Task: estimate the r²SCAN result for La2In3Ge2 [C2/m].
Answer: bulk modulus K 61 GPa

Task: estimate the r²SCAN result for Ca$_{3}$AuIn$_{3}$Sn$_{2}$ [P$\bar{6}$2m].
Answer: Au 5d electron count per atom (filled states) 9.6, centroid of the occupied Au 5d PDOS (E$_{F}$ = 0) -4.99 eV, In 5s electron count per atom (filled states) 1.3, centroid of the occupied In 5s PDOS (E$_{F}$ = 0) -5.74 eV, In 5p electron count per atom (filled states) 2.4 and centroid of the occupied In 5p PDOS (E$_{F}$ = 0) -3.10 eV

Task: estimate the r²SCAN result for La$_{8}$AuZn$_{2}$ [C2/m].
Answer: La 5d partial density of states at the Fermi level per eV per La atom 0.89, La 4f partial density of states at the Fermi level per eV per La atom 0.098, Au 5d partial density of states at the Fermi level per eV per Au atom 0.090 and Zn 3d partial density of states at the Fermi level per eV per Zn atom 0.016

Q: What does r²SCAN give for FrAlH4 [I41/amd]?
A: The electron effective mass m* is 0.64 mₑ.